Crystal	Case	Method	Remark	Result
bilayer of GaSe-type GaInS2 (S-Ga-In-S from the bottom) sliding from AbbA BccB to AbbA CaaC stacking	sites lettered from the bottom, anions in capitals	r2SCAN+rVV10	not checked against measurements; the shear stress is rough	peak interlayer shear stress (out of AbbA BccB stacking) 330 MPa
a bilayer of GaSe-type Ga2SSe (S-Ga-Ga-Se from the bottom) on ZrS2 sliding from AbC AbbA to AbC BccB stacking	sites lettered from the bottom, anions in capitals, strained to a common lattice	LDA	not checked against measurements	peak interlayer shear stress (out of AbC AbbA stacking) 535 MPa
antiparallel bilayer of MoS2 sliding from AbA BaB to AbA CbC stacking	sites lettered from the bottom, anions in capitals	rev-vdW-DF2	not checked against measurements	ideal interlayer shear strength for sliding from AbA BaB stacking 594 MPa